{"formula": "AlCu₃", "sg": "Pmmn", "case": "0.2 at.% Al excess, a < b", "xc": "PBEsol + transition-state theory with r²SCAN vibrations", "remark": "the same calculation in r2SCAN missed its lab check on diffusion in compounds; leaves out a mechanism that could be faster; a lower path may exist", "Ea of Cu net-transport diffusivity (not tracer) at 300 °C, ∥ c [eV]": 1.90, "lg D of Cu parallel to c at 100 °C, mass-transport diffusivity rather than tracer diffusivity, D in cm² s⁻¹": -27.5, "lg D of Cu parallel to c at 300 °C, mass-transport diffusivity rather than tracer diffusivity, D in cm² s⁻¹": -18.6, "lg D of Cu parallel to c at 400 °C, mass-transport diffusivity rather than tracer diffusivity, D in cm² s⁻¹": -16.1}
{"formula": "Ni_4 cluster on the bare WC(0001) surface with W as the outermost layer", "case": "lowest total energy among the structures sampled, no cluster-surface reaction", "xc": "r²SCAN+rVV10", "remark": "this method missed its lab check", "per-atom dissociation energy of the supported cluster into isolated adatoms [eV]": 0.19, "detachment energy of one atom to an isolated adatom [eV]": 0.22, "energy per atom relative to the bulk metal [eV]": 0.11, "cohesive energy per atom of the adsorbed cluster, including its bonding to the surface, vs. free atoms (positive = bound) [eV]": 4.74, "ΔE of fission into supported clusters of size 2 and 2 [eV]": 0.52}
{"formula": "β-Si3N4(0001) with 6.0 NH2 and 6.0 NH per nm²", "case": "band of the antisymmetric Mo-F stretch of F bonded to Mo (mixed with the wag of NH2 bonded to Si; motion of the slab's own bonds; 5 modes per cell) at the reacting site before the step N-MoF5* + NH3 → N-MoF4(NH2)* + HF (earlier: MoF6 binds at N-H and loses F as HF; one surface proton had also moved), 1.5 nm² cell", "xc": "DFT-PBEsol", "remark": "such values missed their lab check in r2SCAN+rVV10; less sure, as it couples to atoms that were held", "intensity-weighted centroid of the harmonic frequencies [1/cm]": 546}
{"formula": "the reaction AlH(CH3)2Cl* → Al(CH3)2Cl* + H* on Al-terminated γ-TiAl(110)", "xc": "optB88-vdW//rev-vdW-DF2", "remark": "this method puts whole depositions too far uphill; a bond is so stretched that an adsorbate may be little more than its pieces", "ΔE_rxn (species adsorbed separately) [eV]": -0.50}
{"formula": "perovskite SrTiO3 with 3 Zr for Ti in 8 formula units", "case": "one quasi-random cell, stress-free, space group P1, pseudocubic axes a ≤ b ≤ c", "xc": "r²SCAN+rVV10", "remark": "not checked against measurements", "a-axis length [Å]": 3.972, "cell parameter along the b axis [Å]": 3.973, "c [Å]": 3.995, "V_cell/Z [Å3]": 63.03, "average M–X–M angle between connected octahedra [deg]": 164.4, "maximum angular distortion of the unit cell from 90° [deg]": 0.1}
{"formula": "dihafnium silicide", "sg": "I4/mcm", "case": "Si excess of 0.2 at.%", "xc": "r²SCAN + dilute-defect thermodynamics", "remark": "this method missed its lab check on diffusion in compounds", "effective diffusion activation energy, Hf vacancy mechanism, c direction, 300 °C, including vacancy formation and migration [eV]": 5.08, "effective diffusion activation energy, Si vacancy mechanism, c direction, 300 °C, including vacancy formation and migration [eV]": 6.18, "effective activation energy for diffusion along c via the Hf antisite-vacancy pair at 300 °C (formation + migration) [eV]": 12.82, "effective activation energy for diffusion along c via the Si antisite-vacancy pair at 300 °C (formation + migration) [eV]": 4.32, "Q2V,eff (∥ c, 300 °C), E_f,2V + Em,2V [eV]": 8.03, "Ea,eff for Si_i-mediated diffusion along [001] at 300 °C (formation + migration) [eV]": 3.36}
{"formula": "rock salt AlN with B on 12.5% of the cation sites", "case": "stress-free, one quasi-random Al42B6N48 cell", "xc": "DFT-r2SCAN", "remark": "the same calculation in r2SCAN+rVV10 missed its lab check", "total energy difference with respect to the wurtzite phase [meV per formula unit]": 432.6}
{"formula": "NH₂/H-terminated Si(100)-(2×1) (one of each per dimer, all NH₂ on the same side of the dimer row)", "case": "F atom (bonded to Si of the surface; one of 3 alike) of reacted ClF3 (split into Cl (on Si) and 3 × F (on Si)), 0.85 nm⁻² coverage", "xc": "r²SCAN on r²SCAN+rVV10 geometries", "remark": "other products may be lower", "F Bader charge (ground state) [e]": -0.87, "atoms-in-molecules (AIM) charge on F with the core vacancy present and its charge counted [e]": -0.08, "extra electrons in the adsorbate's Bader volumes with the core hole relative to the ground state (overestimate of charge transfer)": 0.19, "highest minus lowest initial-state F 1s core-level shift (CLS) among like atoms [eV]": 0.50}